Computed values

## low-density amorphous InGaZnO4 (5.53 g/cm³), O atom (bonded to 1 In, 1 Ga and 2 Zn; 3.07 Å from the defect) at an O vacancy holding one H (charge -1; as H on metal; the missing O was bonded to 2 In, 1 Ga and 1 Zn; nearest metals Zn at 1.9 Å, Ga at 2.0 Å, In at 2.6 Å, In at 2.8 Å and Ga at 3.2 Å)
LAK on r2SCAN geometries results
remark: such values missed their lab check; a learned potential made the glass; metals trap two of the electrons, and in HSE06 such forms are almost never as stable as charge +1
¹⁷O C_Q: -1.46 MHz

## SiO2, struck O lattice atom, low-quartz structure, struck atom bound to 2 Si, 0 K box of 180 atoms, launched with 18.8 eV of kinetic energy away from one neighbour ca. 3° off their bond line, 43° off a direct hit on a bonded atom and 109° off the c axis, Si lying 1.2 Å ahead at a lateral offset of 1.1 Å, one simulation
r2SCAN molecular dynamics results
potential energy increase ΔU with respect to the ideal lattice after 2.99 fs: 4.08 eV
potential energy increase ΔU with respect to the ideal lattice after 3.74 fs: 5.63 eV
potential energy increase ΔU with respect to the ideal lattice after 6.16 fs: 7.26 eV
potential energy increase ΔU with respect to the ideal lattice after 9.03 fs: 6.93 eV
potential energy increase ΔU with respect to the ideal lattice after 12.18 fs: 8.76 eV
potential energy increase ΔU with respect to the ideal lattice after 19.38 fs: 11.20 eV

## bare β-Si3N4 (0001) surface, C atom (in C2H5O; bonded to 3 H and C) of reacted EtOH (split into C2H5O (on Si) and H (on N)), coverage 0.67 × 10¹⁴ cm⁻²
r2SCAN ΔSCF on r2SCAN+rVV10 geometries results
remark: its lab check passed, but had no case like this; the surface is metastable, as it has a lower form; other products may be lower
EB(C 1s) (adsorbate-free surface E_vac = 0, calibrated to one experimental line): 289.96 eV

## amorphous oxide of In and Zn in the atomic ratio 2:1, O atom (bonded to 4 In; 3.08 Å from the defect) at an O vacancy holding two H (charge 0; as two H on metals; the missing O was bonded to 4 In; nearest metals In at 2.1 Å, In at 2.2 Å, In at 2.7 Å, In at 3.0 Å and In at 3.5 Å)
r2SCAN results
remark: not checked against measurements; a learned potential made the glass; the structure isn't a minimum in HSE06; with the core hole its sign may differ
O 1s binding energy shift in the initial-state approximation, relative to the O mean in the pristine film: 0.20 eV
O 1s BE shift (initial state only, same atom, defective minus pristine): 0.20 eV